Computed values

| Compound | Case | Method | Remark | Result |
|---|---|---|---|---|
| elementary step Rh(CH$_{2}$CHCH$_{2}$)$_{2}$* + O* → Rh(CH$_{2}$CHCH$_{2}$)(CH$_{2}$CHCH)* + OH* on Rh(211) | - | rev-vdW-DF2 | this method puts whole depositions too far uphill | ΔE of reaction with adsorbates at infinite separation -0.37 eV |
| the reaction Ru(PF3)5* → Ru(PF3)4* + PF3* on Ru(0001) precovered with 3.8 N per nm² | 1.59 nm² cell | rev-vdW-DF2 | this method puts whole depositions too far uphill; an adsorbed state may be short-lived | ΔE of reaction with adsorbates at infinite separation -2.09 eV |
| mono-Cl-terminated Ge(111), one Cl per top-layer Ge | etch step (*Ge)2GeCl2 + HCl(g) → (*Ge)GeCl3 + *GeH (HCl breaking the Ge-Ge back bond; once the site has reacted with 1 HCl), 1.25 nm² supercell | HSE06-D3(BJ)//r2SCAN+rVV10 | not checked against measurements; includes the strain of a crowded layer; other bonds change too; the product isn't quite the equation's | reaction energy from the separated reactants to the product 0.06 eV |
| surface dissociation step CH$_{3}$C(C)CH$_{2}$* + * → CH$_{3}$C(C)CH* + H* on Al/Co-terminated CoAl(110) | - | rev-vdW-DF2 | not checked against measurements | ΔE of reaction with adsorbates at infinite separation -0.04 eV |
| cleavage of iodine from surface-bound MoI$_{2}$, with MoI and I both staying adsorbed, on Mo$_{3}$Si(110) terminated by silicon | - | rev-vdW-DF2 | this method puts whole depositions too far uphill | ΔE of reaction with adsorbates at infinite separation 0.47 eV |
| fluorine transfer from adsorbed PF$_{2}$ to the Si-terminated (10$\bar{1}$1) surface of hexagonal MoSi$_{2}$ to form adsorbed PF | - | RPBE//rev-vdW-DF2 | not checked against measurements; the surface itself rearranges | ΔE of reaction with adsorbates at infinite separation -0.39 eV |
| surface dissociation step CH$_{3}$CHCH* + * → CH$_{3}$CCH* + H* on Al/Rh-terminated RhAl(110) | - | RPBE//rev-vdW-DF2 | not checked against measurements | ΔE of reaction with adsorbates at infinite separation -0.30 eV |
| CH$_{3}$C* → CH$_{3}$* + C* on Al/Ni-terminated NiAl(110) | - | rev-vdW-DF2 | not checked against measurements | ΔE of reaction with adsorbates at infinite separation 0.69 eV |
| the reaction CH3CH(CH3)N* → CH3C(CH3)N* + H* on Ni/Si-terminated NiSi(111) | - | RPBE//rev-vdW-DF2 | not checked against measurements | ΔE of reaction with adsorbates at infinite separation 0.03 eV |
| elementary step CH$_{2}$CC* + O* → CHCC* + OH* on Mo(111) | - | RPBE//rev-vdW-DF2 | not checked against measurements | ΔE of reaction with adsorbates at infinite separation 0.46 eV |
| the reaction SiHI2* → SiI2* + H* on Si-terminated TaSi2(10-12) | - | RPBE//rev-vdW-DF2 | not checked against measurements | ΔE of reaction with adsorbates at infinite separation -0.12 eV |
| H$_{2}$(ads) → 2 H(ads) on mixed-terminated (Si/Ti) Ti$_{5}$Si$_{3}$(0001) | - | RPBE//rev-vdW-DF2 | not checked against measurements; the program warned about an electronic state; its magnetic state may differ from rev-vdW-DF2's | ΔE of reaction with adsorbates at infinite separation -2.16 eV |
| cleavage of hydrogen from surface-bound AlH(CH$_{3}$)$_{2}$, with Al(CH$_{3}$)$_{2}$ and H both staying adsorbed, on Al$_{3}$Ta(110) terminated by aluminum | - | RPBE//rev-vdW-DF2 | this method puts whole depositions too far uphill | ΔE of reaction with adsorbates at infinite separation 0.62 eV |
| splitting of chemisorbed AlCl2F into adsorbed AlClF and a chlorine adatom on Al-terminated Al3Ti(110) | - | r2SCAN+rVV10//rev-vdW-DF2 | this method puts whole depositions too far uphill | ΔE of reaction with adsorbates at infinite separation 0.32 eV |
| amorphous-phase SiO$_{2}$ | reaction Si-O + HCl → Si-Cl + H-O of one molecule with one Si-O bond, for one 1.63 Å Si–O bond chosen for its low-energy transition state, attacked Si coordinated by 4 O, leaving O by 2 Si, Si–O–Si angle 122° | rev-vdW-DF2 on r2SCAN+rVV10 geometries | the same calculation in r2SCAN+rVV10 missed its lab check on reaction energies; a learned potential made the glass | product-state energy with the free molecule plus empty glass as the zero of energy (negative = more stable) 0.36 eV |
| the reaction WCl* → W* + Cl* on W(110) | - | RPBE//rev-vdW-DF2 | this method puts whole depositions too far uphill | ΔE of reaction with adsorbates at infinite separation 0.32 eV |
| transfer of one hydrogen atom from adsorbed CH$_{2}$OH to the Mo/N-terminated β-Mo$_{2}$N(001) surface to leave adsorbed CHOH | - | r2SCAN+rVV10//rev-vdW-DF2 | not checked against measurements; the program warned about an electronic state | ΔE of reaction with adsorbates at infinite separation 0.14 eV |
| the reaction RuF5* + Si* → RuF4* + SiF* on Ru/Si-terminated CsCl-type RuSi(110) | - | r2SCAN+rVV10//rev-vdW-DF2 | this method puts whole depositions too far uphill | ΔE of reaction with adsorbates at infinite separation -1.36 eV |
| C$_{2}$H$_{5}$* → CH$_{3}$CH* + H* on Cu(111) | - | RPBE//rev-vdW-DF2 | not checked against measurements | ΔE of reaction with adsorbates at infinite separation 0.73 eV |
| Si(100)-(2×1), with one H on each dimer atom | reaction MoCp2H2 → MoH(C5H5)2* + H* (opening one of the surface's Si-Si bonds; MoCp2H2 = bis(cyclopentadienyl)dihydridomolybdenum), 1.18 nm² cell | optB88-vdW//r2SCAN+rVV10 | not checked against measurements | energy of the adsorbed products relative to the separated reactants -0.68 eV |
| amorphous-phase Hf$_{2}$Si$_{2}$O$_{5}$N$_{2}$ | reaction Hf-N + H2O → Hf-OH + H-N of one molecule with one Hf-N bond, for cleavage of one representative 2.08 Å bond between the attacked Hf, bound to 5 O and 2 N, and the leaving N, bridging 1 Si and 2 Hf at 106° and 122° to the bond | r2SCAN on r2SCAN+rVV10 geometries | the same calculation in r2SCAN+rVV10 missed its lab check on reaction energies; a learned potential made the glass; other bonds change too; the search is unsure in glasses with a metal; the attacked bond doesn't fully break | product-state energy with the free molecule plus empty glass as the zero of energy (negative = more stable) 0.46 eV |
| c-[C(CHCH)CHCHCHCH]* + O* → c-[C(CHC)CHCHCHCH]* + OH* on Co(0001) | - | rev-vdW-DF2 | not checked against measurements | ΔE of reaction with adsorbates at infinite separation 0.26 eV |
| *SiBrCH$_{3}$ → *CH$_{3}$ + *SiBr on the Si-terminated (10$\bar{1}$2) facet of NbSi$_{2}$ | - | optB88-vdW//rev-vdW-DF2 | not checked against measurements | ΔE of reaction with adsorbates at infinite separation -0.45 eV |
| amorphous TiO$_{2}$ with 4.1×10¹⁴ OH/cm² | reaction O-H* + MoO2Cl2 → O-MoO2Cl* + HCl at a full inhibitor layer of butylphosphonic acid (bound by BuPO3H2 + OH* → PC4H10O3* + H2O; 3.4 per nm²), less one molecule per cell,, surface cell area 1.46 nm² | rev-vdW-DF2//r2SCAN+rVV10 | not checked against measurements; one patch of a glass that a learned potential made; the reference layer relaxed to a lower form; the separated products may be too high | overall energy change of reaction from isolated reactants to isolated products 1.05 eV |